Simulation summary

crystal	symmetry	theory	remark	density of states within about 0.4 eV of the Fermi energy [states/eV per atom]
cubic Li3TlTe3	Pm-3m, cubic	GGA-PBE	doubtful	0.373